Simulation summary

## trigonal Cd5P4Sr (space group #164)
HSE results
calculated band gap: 0.57 eV

## hexagonal Ag3Ga3Ge2Pt (space group #189)
r²SCAN results
calculated band gap: 0.00 eV

## CaScPb6 (space group P4/mmm), on the lattice of CaScIn6
GGA-PBEsol results
calculated band gap: 0.00 eV

## rhombohedral Co2MgRhSc4 (space group #166), with the lattice vectors of Sc4RhCo2Zn
HSE results
calculated band gap: 0.00 eV